Calculated properties

gaseous [MgEt2]2 | PBE0-D3(BJ) | shortest Mg-C distance, centre to ligand: 2.097 Å | longest Mg–C coordination distance at the Mg center: 2.248 Å | IAO partial charge of the central Mg atom: 1.44 e | net atomic charge of the central magnesium atom by Bader partitioning: 1.61 e | separation of the two central atoms: 2.683 Å
MoOBr on Mo(111) | detailed balance with unit sticking on r2SCAN+rVV10//rev-vdW-DF2 (remark: the same calculation in rev-vdW-DF2 missed its lab check on binding energies) | lg(k_des/s⁻¹) at T = 200 °C: -55.9 | lg(k_des/s⁻¹) at T = 300 °C: -42.9 | lg(k_des/s⁻¹) at T = 400 °C: -33.8
bare RuAl(110), surface Al atom (bonded to 6 Ru and 4 Al, and to Cl of the adsorbate; 0.1 Å below the adsorbate-free surface's top heavy atom; one of 3 alike) beside reacted Si2Cl6 (split into Cl3Si2 (on Ru) and 3 × Cl (on Al and Ru)), coverage 1.00 per nm² | r2SCAN ΔSCF on r2SCAN+rVV10 geometries (remark: its lab check passed, but had no case like this; other products may be lower) | Al 2p3/2 core-level shift with respect to the substrate line: 0.63 eV | initial-state term of ΔEB(Al 2p3/2) relative to the substrate line: 0.72 eV | core-hole screening contribution to the Al 2p3/2 BE shift relative to the substrate signal: -0.09 eV
amorphous HfO2 between TiN(001) electrodes with 5.2 more O per nm², O atom (bonded to 1 Ti at 1.80 Å and 2 Hf at 2.10 to 2.50 Å; 2.8 Å from the defect's centre; 1.9 Å into the amorphous HfO2 from the electrode's outer plane) at O on N's site (in the electrode's outer plane) in a stack | LAK ΔSCF on r2SCAN geometries (remark: atoms' shifts narrowly missed their lab check; one small model of the interface; the stack has a lower, rebuilt form) | O 1s core-level shift relative to the same atom in the defect-free structure: 0.04 eV